Computed values

When V<sub>Ag</sub><sup>×</sup> in Ag<sub>3</sub>Pd [Pm-3m] (32-atom cell) is calculated with DFT-PBE, the mean outward relaxation of the nearest neighbours around the defect is -0.033 angstrom and the maximum atomic displacement in the host lattice is 0.060 angstrom.
We ran DFT (LDA) on a neutral Te vacancy (site 1 of 6) in Cd5HgTe6 [P3m1] (36-atom cell) and found that its mean outward relaxation of the nearest neighbours around the defect is -0.207 angstrom and its maximum atomic displacement in the host lattice is 2.095 angstrom.